{"formula": "InGa2TeSe2", "sg": "P3m1", "case": "at 0.5 GPa", "xc": "HSE06+D3", "lattice constant a [Å]": 3.941, "lattice constant c [Å]": 24.89, "density [g/cm³]": 5.354, "mean distance to the nearest neighbour [Å]": 2.562, "shortest distance from Se to its first shell of neighbours [Å]": 2.511, "longest distance from Se to its first shell of neighbours [Å]": 2.615}
{"formula": "BaGaBO4", "sg": "Pnma, #62", "xc": "PBEsol+D3(BJ)", "remark": "doubtful: it includes the strain energy of another functional's geometry", "formation energy [eV per atom]": -2.5}
{"formula": "Fe-langasite Sr3Fe3Si2NbO14", "case": "120° magnetic order", "xc": "r²SCAN", "magnetic moment [μB per atom]": 0.0}
{"formula": "MoAu5", "sg": "P-62m, #189", "case": "biaxial ε∥ = +1%, (0001) plane", "xc": "HSE", "remark": "doubtful: the run may have ended in a false, metastable or unconverged electronic or spin state", "magnetic moment [μB per atom]": 0.2}
{"formula": "MgMnSe2", "sg": "P-4m2, #115", "case": "biaxial ε∥ = +1%, (001) plane", "xc": "mTASK", "calculated band gap [eV]": 3.3}
{"formula": "argutite (germanium dioxide)", "xc": "GLLB-SC", "electron effective mass [electron masses]": 0.27}
{"formula": "InGa3Al3As7", "sg": "R3m, #160", "xc": "r²SCAN", "formation energy [eV per atom]": -0.5}
{"formula": "UPdSb2", "sg": "P4/nmm", "case": "+1% biaxial strain in the (001) plane", "xc": "GGA-PBEsol", "density of states within about 0.4 eV of the Fermi level [states/eV per atom]": 1.797, "largest spin moment on one atom [μB]": 1.821, "energy relative to the unstrained cell [meV/atom]": 2.000, "mean in-plane stress, positive in tension [GPa]": 1.438}
{"formula": "Mn3Cu5", "sg": "P2/m, #10", "case": "same cell size and shape as Mn3Pd5", "xc": "HSE", "magnetic moment [μB per atom]": 0.0}
{"formula": "Ti4HfSiN2", "sg": "P-6m2, #187", "xc": "r²SCAN", "lattice constant a [Å]": 3.006, "lattice constant c [Å]": 13.80, "density [g/cm³]": 6.552, "mean distance to the nearest neighbour [Å]": 2.274}
{"formula": "RuFe3Al4", "sg": "P4/mmm, #123", "xc": "HSE", "remark": "doubtful: it relaxed to a cell whose proportions differ from the given one's by over 8%", "magnetic moment [μB per atom]": 1.0}
{"formula": "Li4Sr4As3P", "sg": "Pm, #6", "xc": "BEEF-vdW", "volume [Å³ per atom]": 23}
{"formula": "ordered MgS0.25Te0.75", "sg": "P3m1, #156", "xc": "GAM", "elastic constant C13 [GPa]": 21.60, "elastic constant C33 [GPa]": 61.35, "elastic constant C44 [GPa]": 12.71, "Poisson's ratio (Hill average)": 0.316, "longitudinal speed of sound in a polycrystal [km/s]": 4.002, "transverse speed of sound in a polycrystal [km/s]": 2.076}
{"formula": "Ti2SiMoC4", "sg": "P3m1, #156", "case": "biaxial ε∥ = -3%, (0001) plane", "xc": "r²SCAN", "lattice constant a [Å]": 3.134, "lattice constant c [Å]": 22.35, "density [g/cm³]": 4.680, "mean distance to the nearest neighbour [Å]": 1.949, "shortest distance from Mo to its first shell of neighbours [Å]": 1.960, "longest distance from Mo to its first shell of neighbours [Å]": 2.087}
{"formula": "ZrP2O6H2", "sg": "P-3m1, #164", "case": "biaxial ε∥ = -1.6%, (0001) plane", "xc": "HSE06+BSE", "binding energy of the lowest direct exciton [eV]": 1.235, "energy of the lowest bright exciton [eV]": 5.570, "refractive index at 589 nm with excitons": 1.813}
{"formula": "Ba2SrZr2TiO9", "sg": "P-3m1, #164", "case": "same cell size and shape as Ba2SrZr2PbO9", "xc": "r²SCAN", "calculated band gap [eV]": 2.8}